Computed values

[HSE06] As vacancy near the heterointerface of In₀.₅Al₀.₅As grown pseudomorphically on In₀.₅Ga₀.₅As(001), in the In₀.₅Ga₀.₅As, 6.6 Å away from interface 1, site bonded to 2 gallium and 2 indium atoms (remark: one site in one model; the defect moves or rebonds away from this site; not converged with the cell's size; this method missed its lab check): effective electron correlation energy, U_eff, of the defect in charge state -2 = -0.18 eV